DFT results

| crystal | system | method | remark | result |
|---|---|---|---|---|
| amorphous multicomponent oxide with In, Ga and Zn cations in a mole ratio of 5:1:3 | In atom (with a share of the trapped electrons; neighbours O at 2.11, 2.16, 2.20 and 2.42 Å; nearest metal In at 2.92 Å; 1.77 Å from the defect) at an O vacancy (charge 0; the missing O was bonded to 3 In and 1 Zn; nearest metals In at 1.7 Å, In at 1.8 Å, In at 2.7 Å, Zn at 2.7 Å and In at 3.6 Å) | HSE06 ΔSCF on r2SCAN geometries | not checked against measurements; a learned potential made the glass | In 3d core-level binding energy shift relative to the In average in the defect-free film -0.20 eV |
| amorphous InGaZnO4 of low density (5.24 g/cm³) | In atom (with a share of the trapped electrons; neighbours O at 2.13, 2.29 and 2.50 Å; nearest metal Zn at 3.02 Å; 3.78 Å from the defect) at interstitial H (charge -1; as a hydroxyl; nearest metals Zn at 2.5 Å, In at 2.7 Å, In at 2.9 Å, Zn at 3.0 Å and In at 3.4 Å) | LAK ΔSCF on r2SCAN geometries | not checked against measurements; a learned potential made the glass; the structure isn't a minimum in HSE06; it may ionize in a larger cell; metals trap two of the electrons, and in HSE06 such forms are almost never as stable as charge +1; without the cell's charged background, about 0.2 eV higher per unit of positive charge | In 3d core-level binding energy shift relative to the In average in the defect-free film -1.21 eV |
| amorphous In2O3 | In atom (neighbours O at 2.06, 2.13, 2.13, 2.23 and 2.51 Å; H at 1.79 Å; nearest metal In at 3.16 Å; 1.79 Å from the defect) at interstitial H (charge -1; as H on metal; nearest metals In at 1.8 Å, In at 1.9 Å, In at 2.8 Å, In at 2.9 Å and In at 3.5 Å) | LAK ΔSCF on r2SCAN geometries | not checked against measurements; a learned potential made the glass; usually not the lowest form at this charge; without the cell's charged background, about 0.2 eV higher per unit of positive charge | In 3d core-level binding energy shift relative to the In average in the defect-free film -0.28 eV |
| a-InZnO (In:Zn = 5:1) | metal atom (of those within 4 Å) whose 1s level changes most at interstitial H (charge +1) | HSE06 ΔSCF on r2SCAN geometries | not checked against measurements; a learned potential made the glass; without the cell's charged background, about 0.2 eV higher per unit of positive charge | In 3d binding energy minus its mean value in the defect-free film (averaged over 5 In sites) 0.28 eV; In 3d CLS (min. of 5 In sites, site BE minus average In BE in the defect-free film) 0.20 eV; XPS binding-energy shift of In 3d from the indium average in the defect-free film (highest value among 5 sites where the probed atom is In) 0.37 eV |
| a-InZnO (In:Zn = 1:1) | In atom (with a share of the trapped electrons; neighbours O at 2.22, 2.33 and 2.38 Å; nearest metal Zn at 3.20 Å; 1.74 Å from the defect) at an O vacancy (charge 0; the missing O was bonded to 2 In and 1 Zn; nearest metals In at 1.7 Å, Zn at 2.0 Å, In at 2.2 Å, In at 3.1 Å and Zn at 3.8 Å) | LAK ΔSCF on r2SCAN geometries | not checked against measurements; a learned potential made the glass | In 3d core-level binding energy shift relative to the In average in the defect-free film -0.09 eV |
| a-InGaO (In:Ga = 2:1) | In atom (neighbours O at 2.15, 2.16, 2.22, 2.33, 2.38 and 2.63 Å; H at 1.82 Å; nearest metal Ga at 3.12 Å; 1.82 Å from the defect) at an O vacancy holding one H (charge +1; as H on metal; the missing O was bonded to 2 In and 1 Ga; nearest metals In at 2.0 Å, In at 2.1 Å, Ga at 2.8 Å, In at 3.1 Å and Ga at 3.2 Å) | LAK ΔSCF on r2SCAN geometries | not checked against measurements; a learned potential made the glass; includes a lasting rearrangement of the glass; without the cell's charged background, about 0.2 eV higher per unit of positive charge | In 3d core-level binding energy shift relative to the In average in the defect-free film -0.29 eV |
| amorphous In-Ga-Zn oxide (In:Ga:Zn = 4:1:1) | In atom (neighbours O at 2.08, 2.08, 2.10, 2.12 and 2.19 Å; nearest metal Ga at 3.01 Å; 2.25 Å from the defect) at an O vacancy (charge +2; the missing O was bonded to 3 In and 1 Zn; nearest metals In at 2.3 Å, In at 2.4 Å, In at 2.4 Å, Zn at 2.7 Å and Ga at 3.6 Å) | LAK ΔSCF on r2SCAN geometries | not checked against measurements; a learned potential made the glass; includes a lasting rearrangement of the glass; without the cell's charged background, about 0.2 eV higher per unit of positive charge | In 3d core-level binding energy shift relative to the In average in the defect-free film -0.03 eV |
| amorphous multicomponent oxide with In, Ga and Zn cations in a mole ratio of 2:1:2 | In atom (with a share of the trapped electrons; neighbours O at 2.14, 2.28 and 2.50 Å; nearest metal Zn at 2.94 Å; 2.51 Å from the defect) at an O vacancy holding one H (charge -1; as H on metal; the missing O was bonded to 1 In, 1 Ga and 1 Zn; nearest metals Ga at 1.8 Å, Zn at 2.0 Å, In at 2.5 Å, Zn at 3.0 Å and Zn at 3.3 Å) | r2SCAN ΔSCF | not checked against measurements; a learned potential made the glass; it may ionize in a larger cell; metals trap two of the electrons, and in HSE06 such forms are almost never as stable as charge +1; includes a lasting rearrangement of the glass; without the cell's charged background, about 0.2 eV higher per unit of positive charge | In 3d core-level binding energy shift relative to the In average in the defect-free film -0.62 eV |
| amorphous multicomponent oxide with In, Ga and Zn cations in a mole ratio of 2:2:1 | In atom (neighbours O at 2.16, 2.17, 2.23, 2.25 and 2.34 Å; H at 1.84 Å; nearest metal Ga at 3.19 Å; 1.84 Å from the defect) at interstitial H (charge -1; as H on metal; nearest metals In at 1.8 Å, In at 1.9 Å, Ga at 2.7 Å, Ga at 3.2 Å and In at 3.4 Å) | r2SCAN ΔSCF | not checked against measurements; a learned potential made the glass; usually not the lowest form at this charge; without the cell's charged background, about 0.2 eV higher per unit of positive charge | In 3d core-level binding energy shift relative to the In average in the defect-free film -0.34 eV |
| amorphous multicomponent oxide with In, Ga and Zn cations in a mole ratio of 10:1:1 | In atom (with a share of the trapped electrons; neighbours O at 2.10, 2.19, 2.29 and 2.38 Å; nearest metal Ga at 3.05 Å; 4.1 Å from the defect) at interstitial H (charge -1; as a hydroxyl; nearest metals Zn at 2.3 Å, Ga at 2.4 Å, In at 2.6 Å, In at 2.6 Å and In at 2.9 Å) | LAK ΔSCF on r2SCAN geometries | not checked against measurements; a learned potential made the glass; it may ionize in a larger cell; metals trap two of the electrons, and in HSE06 such forms are almost never as stable as charge +1; includes a lasting rearrangement of the glass; without the cell's charged background, about 0.2 eV higher per unit of positive charge | In 3d core-level binding energy shift relative to the In average in the defect-free film -0.41 eV |
| a-InGaO (In:Ga = 3:1) | In atom (neighbours O at 2.06, 2.11, 2.16, 2.25 and 2.32 Å; H at 1.89 Å; nearest metal In at 3.26 Å; 1.89 Å from the defect) at interstitial H (charge -1; as H on metal; nearest metals In at 1.9 Å, In at 2.0 Å, Ga at 3.0 Å, In at 3.1 Å and In at 3.4 Å) | LAK ΔSCF on r2SCAN geometries | not checked against measurements; a learned potential made the glass; usually not the lowest form at this charge; includes a lasting rearrangement of the glass; without the cell's charged background, about 0.2 eV higher per unit of positive charge | In 3d core-level binding energy shift relative to the In average in the defect-free film -0.54 eV |
| amorphous multicomponent oxide with In, Ga and Zn cations in a mole ratio of 1:1:2 | metal with a share of the trapped electrons at an O vacancy (charge 0) | LAK ΔSCF on r2SCAN geometries | not checked against measurements; a learned potential made the glass; some sites may ionize in a larger cell; some sites aren't minima in HSE06; some sites include a lasting rearrangement of the glass | In 3d binding energy minus its mean value in the defect-free film (averaged over 12 In sites) -0.31 eV; In 3d CLS (min. of 12 In sites, site BE minus average In BE in the defect-free film) -0.82 eV; XPS binding-energy shift of In 3d from the indium average in the defect-free film (highest value among 12 sites where the probed atom is In) -0.10 eV; 1σ spread of the In 3d core-level binding-energy shift over 12 sites where that atom is In 0.23 eV |